Simulation summary

At the DFT-HSE06 level, a freestanding 2H-phase MoS2 monolayer with one S atom replaced by P under 2% in-plane biaxial tension (remark: such sites, shapes and spins missed their lab check) shows a nearest-neighbor P–Mo distance in charge state -1 of 2.45 angstrom and a P Bader charge, charge state -1 of -0.45 e.